r²SCAN+rVV10 run on Hg(HF2)F·H2O (P2_1/m, #11) finished: bulk modulus B = 37 GPa
r²SCAN+rVV10 run on LaI2Cl (I4/m, #87) finished: D_calc = 4.69 g/cm^3, decomposition energy ΔEd (compound minus competing phases) = 19 meV atom⁻¹, atomization energy per atom = 4.24 eV per atom
DFT (r2SCAN) run on Fr2Mo2O7 (P-1, #2) finished: D_calc = 4.91 g/cm^3, decomposition energy ΔEd (compound minus competing phases) = 16 meV atom⁻¹
G0W0 with spin-orbit coupling run on Zn2AsBr (I-42d, #122) finished: theoretical E_gap = 2.43 eV
DFT (r2SCAN) run on TiPt6Bi (R-3m, #166), non-spin-polarized finished: atomic volume = 17.0 Å³/atom
DFT (r2SCAN) run on Hf4O2N3 (R-3m, #166) finished: D_calc = 12.18 g/cm^3, decomposition energy ΔEd (compound minus competing phases) = 155 meV atom⁻¹, atomization energy per atom = 7.45 eV per atom, N(EF) = 0.29 per eV per atom
DFT (r2SCAN) run on Ni6GeAs2 (P-62m, #189) finished: E_form = -0.24 eV per atom
r²SCAN+rVV10 run on Sr5Bi3 (10-12) surface (P6_3/mcm, #193) finished: electron work function = 3.15 eV
hybrid DFT (HSE06) run on Cu2CdGeSeS3 (Cm) finished: theoretical E_gap = 1.41 eV
DFT (r2SCAN) run on Mg3BiN (P6_3/mmc, #194) finished: formation energy E_f of the most favorable swap defect between two different elements = 5.52 eV
DFT (r2SCAN) run on Ba4V2O8Te (Cc, #9) finished: G = 19 GPa, E-modulus = 49 GPa
DFT (r2SCAN) run on GaSe (gallium selenide) (P-3m1, #164), element: Ga finished: mean Ga 2p3/2 core-level shift due to screening = 0.86 eV